DFT results

[r2SCAN] Ag in Fm-3m, freestanding 0.71 nm (111) film, 3 atomic layers, with 6.9 F atoms/nm² adsorbed in an ordered layer on the top face: relaxed interlayer distance between layers 1 and 2 from the top = 2.321 Å, relaxed interlayer distance between layers 2 and 3 from the top = 2.362 Å